crystal	system	theory	remark	smallest-magnitude principal value of the ¹³⁹La hyperfine tensor [MHz]	intermediate-magnitude principal value of the ¹³⁹La hyperfine tensor [MHz]	lanthanum-139 principal hyperfine constant A_zz (largest in magnitude) [MHz]
A-type La2O3	Al–Y complex (Al(La)–Y(La)), charge +1, spin 1/2, about C1 symmetry, nucleus: La with 7 O at 2.34 to 2.84 Å, 4.62 Å from the atom with the most spin	HSE06 hybrid DFT	a lower, rearranged state exists; the isotropic part lacks core polarization	15.4	15.6	30.2